Calculations on a Ga atom (bonded to 5 O at 1.83 to 2.31 Å) in amorphous InGaZnO4 quenched at 3 K/ps (defect-free, quenched sample 1) with r2SCAN with semicore states (remark: such values missed their lab check; a learned potential made the glass) yield a ⁷¹Ga quadrupolar coupling constant C_Q of 17.1 MHz.
With LAK on r2SCAN geometries, we obtain for a Ga atom (with a share of the trapped electrons; neighbours O at 1.93, 1.93 and 1.94 Å; nearest metal Ga at 2.46 Å; 1.14 Å from the defect) at an O vacancy (charge 0; the missing O was bonded to 3 Ga; nearest metals Ga at 1.1 Å, Ga at 1.7 Å, Ga at 2.6 Å, Ga at 3.1 Å and Ga at 3.5 Å) in a-Ga2O3 (remark: such values missed their lab check; a learned potential made the glass) a ⁷¹Ga quadrupolar coupling constant C_Q of -17.7 MHz and an EFG tensor asymmetry of 0.49.